DFT results

With HSE06+D3(BJ), we obtain for Sn2Pt3S5Se5 (space group P3m1, trigonal) (remark: doubtful: it includes the strain energy of another functional's geometry) a formation energy of -0.47 eV/atom.
With SevenNet-0 (machine-learned potential), we obtain for Ti3Ni3GeSi2 (space group Imm2, orthorhombic) a formation energy of -0.70 eV/atom.
Calculations on Y3O (space group P6_322, hexagonal) with optPBE-vdW yield a formation energy of -1.52 eV/atom.
With DFT (PBEsol), we obtain for Zr3N4 (space group R-3m) a formation energy of -1.69 eV/atom.
With PET-OMat-S (machine-learned potential), we obtain for LaY2ScP4 (space group Imma, orthorhombic) (Imma order with 62% unlike pairs) a formation energy of -1.53 eV/atom.
When CeS2 (phase not stated) is measured, the formation enthalpy is -153.9 kcal/mol (298 K). Calculations on cerium disulfide (space group P4/nmm, tetragonal) with HSE06 hybrid DFT (remark: doubtful: it includes the strain energy of another functional's geometry) yield a formation energy of -1.90 eV/atom.
Calculations on IrCo4Ni3 (space group P3m1, trigonal) with DFT-LDA (remark: doubtful: it includes the strain energy of another functional's geometry) yield a formation energy of 0.11 eV/atom.
Calculations on Ba4Hf3Te10 (space group I4/mmm, tetragonal) with HSE06 hybrid DFT (remark: doubtful: it includes the strain energy of another functional's geometry) yield a formation energy of -1.35 eV/atom.
With HSE06 hybrid DFT, we obtain for AgInSb (space group I4mm, tetragonal) a formation energy of 0.10 eV/atom.
Calculations on LaMn3O4 (space group Pm-3n, cubic) with TM yield a formation energy of -1.91 eV/atom.
With DFT-LDA, we obtain for ordered LaTa0.5Nb0.5O4 (space group C2, monoclinic) (remark: doubtful: it includes the strain energy of another functional's geometry) a formation energy of -3.55 eV/atom.
With optB88-vdW, we obtain for La2FeIr4Pb3 (space group P-4m2, tetragonal) (remark: doubtful: it includes the strain energy of another functional's geometry) a formation energy of -0.03 eV/atom.
With TM, we obtain for Ba4Hf3TiO12 (space group Amm2) (remark: doubtful: it includes the strain energy of another functional's geometry) a formation energy of -3.47 eV/atom.
Calculations on MgLa3Ru (space group Pm-3m, cubic) with r2SCAN meta-GGA yield a formation energy of -0.21 eV/atom.
With r2SCAN meta-GGA, we obtain for Ti3MoCo2Si2Ge (space group Imm2, orthorhombic) a formation energy of -0.67 eV/atom.
With rev-vdW-DF2, we obtain for Bi4Se3 (space group R-3m, rhombohedral) a formation energy of -0.27 eV/atom.
With optB88-vdW, we obtain for Hg9Li (space group Pmmm, orthorhombic) (remark: doubtful: it includes the strain energy of another functional's geometry) a formation energy of -0.03 eV/atom.
Calculations on Cs2Sr2STe2 (space group C2/m) with MACE-MPA-0+D3(BJ) (machine-learned potential) yield a formation energy of -1.43 eV/atom.
With rev-vdW-DF2, we obtain for Sn2MgO3 (space group Pmn2_1, orthorhombic) a formation energy of -1.71 eV/atom.
With DFT (PBEsol), we obtain for TiInF6 (space group R-3, rhombohedral) a formation energy of -2.89 eV/atom.
With DFT-LDA, we obtain for ZrAgAl (space group P-62m, hexagonal) (remark: doubtful: it includes the strain energy of another functional's geometry) a formation energy of -0.31 eV/atom.
With PET-OMat-S (machine-learned potential), we obtain for ordered W0.25Mo0.75 (space group P2/m, monoclinic) a formation energy of -0.01 eV/atom.
With r2SCAN meta-GGA, we obtain for Sr3Fe2SnO9 (space group P-3m1, trigonal) (remark: doubtful: it includes the strain energy of another functional's geometry) a formation energy of -2.32 eV/atom.
With DFT-LDA, we obtain for Mg3Zn3Se5Te (space group P3m1) (remark: doubtful: it includes the strain energy of another functional's geometry) a formation energy of -0.84 eV/atom.